First-principles data

Crystal & Symmetry & System & Method & Remark & Result & measured \\
\hline
Pt8CuAg3Ga4 & Immm, no. 71 & - & r2SCAN meta-GGA & - & density 15.39 g/cm³; mean distance to the nearest neighbour 2.670 Å; lattice constant a 5.758 Å; lattice constant b 7.237 Å; lattice constant c 11.53 Å; mean distance from Cu to its 12 nearest neighbours 2.721 Å & - \\
NiAs-type aluminum phosphide & P63/mmc, no. 194 & germanium incorporated on the phosphorus sublattice (Ge_P), 1 in 24 & optB86b-vdW & - & density of states within about 0.4 eV of the Fermi level 0.205 states/eV per atom & - \\
Cu2PdCo4Ni & P4/mmm, no. 123 & - & DFT-LDA & - & volume 10.9 Å³/atom & - \\
Ba2LaRuO6 & P-1, no. 2 & magnesium incorporated on the lanthanum sublattice (Mg_La), 1 in 4 & N12 & not the ground state; doubtful: differences from other cells or methods may come from unequal k-meshes, smearings or other settings & largest spin moment on one atom 1.775 μB & - \\
HfTaVC2 & R3m & B substituting for C (next to 3 Ta and 3 V), 1 in 14 & r2SCAN meta-GGA & - & density of states within about 0.4 eV of the Fermi level 0.466 states/eV per atom & - \\
chalcopyrite copper indium sulfide & - & tellurium incorporated on the copper sublattice (Te_Cu), 1 in 8 & r2SCAN+D3(BJ) & doubtful: a missing or small moment may come from starting with too little spin, or none & theoretical widest gap near the Fermi level 0.408 eV; theoretical gap between filled and empty levels 0.000 eV & undoped CuInS2 (chalcopyrite, I-42d): band gap 1.5 eV (298 K) \\
(11-20) Ti2Co3Al2 surface & R3m, no. 160 & 4.1 Å film & r2SCAN meta-GGA & doubtful & density of states within about 0.2 eV of the Fermi level 0.750 states/eV per atom; spin polarisation near the Fermi level -7.79 %; largest spin moment on one atom 1.741 μB & - \\
(11-20) In4GaTe3Se2 surface & R-3m, no. 166 & 8.4 Å film & WC & - & work function 4.35 eV & - \\
Zr6C5O & C2/m, no. 12 & - & r2SCAN meta-GGA & - & density of states within about 0.4 eV of the Fermi level 0.207 states/eV per atom & - \\
(001) PdAu2Sn2 surface & C2/c, no. 15 & 6.6 Å film & DFT (PBEsol) & - & work function 4.23 eV & - \\
(11-20) Y4InSnC2 surface & P-6m2, no. 187 & 8.9 Å film & HSE06 hybrid DFT & doubtful: it includes the strain energy of another functional's geometry & surface energy 1.22 J/m2 & - \\
CuIn2PSe2 & I-4m2, no. 119 & - & MS0 & doubtful: it includes the strain energy of another functional's geometry & formation energy -0.36 eV/atom & - \\
CaCu2Si & R-3m, no. 166 & - & PET-OMat-S (machine-learned potential) & - & shear modulus (Hill average) 40.78 GPa; Young's modulus (Hill average) 102.7 GPa; elastic constant C11 185.0 GPa; elastic constant C12 44.43 GPa; elastic constant C13 22.07 GPa; elastic constant C33 115.6 GPa & - \\
Ba5Ga2Al3Sn & P-6m2, no. 187 & thallium incorporated on the gallium sublattice (Tl_Ga), 1 in 6 & r2SCAN meta-GGA & - & substitution energy 0.24 eV & - \\
fergusonite LuNbO4 & C2/c & Ag substituting for Nb, 1 in 4 & r2SCAN meta-GGA & - & theoretical widest gap near the Fermi level 2.481 eV; theoretical gap between filled and empty levels 0.943 eV & - \\
PtCu3 & Pm-3m & Sb substituting for Cu, 1 in 24 & PET-OMAD-S (machine-learned potential) & - & substitution energy -0.18 eV & - \\
HfTa5W6 & Immm & (001) surface, 6.8 Å film & r2SCAN meta-GGA & - & density of states within about 0.2 eV of the Fermi level 0.980 states/eV per atom & - \\
Na2AcYSe4 & P2/m & neutral Ac-on-Y antisite, 32-atom cell, from the pure elements & r2SCAN meta-GGA & - & formation energy -0.09 eV & - \\
rhombohedral antimony telluride & - & lithium incorporated on the antimony sublattice (Li_Sb), 1 in 14 & r2SCAN+D3(BJ) & - & lattice constant a 4.241 Å; lattice constant c 30.89 Å; mean distance from the doped site to its 6 nearest neighbours 3.017 Å; change in volume per atom -1.961 % & - \\
In3PAsSb & Pm, no. 6 & silicon incorporated on the arsenic sublattice (Si_As) (site 1 of 2), 1 in 4 & PET-OMat-S+D3(BJ) (machine-learned potential) & - & substitution energy 1.22 eV & - \\
Cs2KRbTe4Se2 & Cm, no. 8 & - & DFT (PBEsol) & - & formation energy -0.70 eV/atom & - \\
Bi3SbS8 & Cm, no. 8 & - & HSE06+D3 & - & theoretical band gap 1.77 eV & - \\
(110) InGa2Al2N5 surface & I4mm, no. 107 & 8.6 Å film & r2SCAN meta-GGA & - & electron affinity 3.33 eV & - \\
ordered Si0.5Ge0.25Sn0.25 & I212121, no. 24 & - & revPBE0 & - & theoretical widest gap near the Fermi level 1.471 eV; theoretical gap between filled and empty levels 1.471 eV & - \\
Ti4Al3 & Cmmm, no. 65 & neutral titanium vacancy (V_Ti) (15-fold site), 28-atom cell & HISS & - & density of states within about 0.4 eV of the Fermi level 0.500 states/eV per atom & - \\
MoOI4 & P1, no. 1 & - & rev-vdW-DF2 & - & density of states within about 0.4 eV of the Fermi level 0.571 states/eV per atom & - \\
Ni2Co5Ru3 & Amm2, no. 38 & - & r2SCAN meta-GGA & doubtful: it includes the strain energy of another functional's geometry & formation energy 0.16 eV/atom & - \\
Pd3Se & Cmcm & (110) surface, 13.6 Å film & r2SCAN meta-GGA & - & work function 4.86 eV & - \\
Cu6Zn3Sn3S8Se4 & Cm, no. 8 & cadmium incorporated on the zinc sublattice (Cd_Zn) (site 1 of 3), 1 in 6 & BEEF-vdW & doubtful: it includes the strain energy of another functional's geometry & substitution energy 0.36 eV & - \\
NiIn2 & Fddd, no. 70 & - & r2SCAN+rVV10 & - & formation energy -0.17 eV/atom & - \\
Hf3ZrO & Pm-3m, no. 221 & nitrogen incorporated on the oxygen sublattice (N_O), 12.5% N & BEEF-vdW & - & density of states within about 0.4 eV of the Fermi level 0.773 states/eV per atom & - \\
PdNi3In6 & P3m1, no. 156 & neutral indium vacancy (V_In) (site 4 of 6), 30-atom cell & r2SCAN meta-GGA & - & density of states within about 0.4 eV of the Fermi level 0.382 states/eV per atom & - \\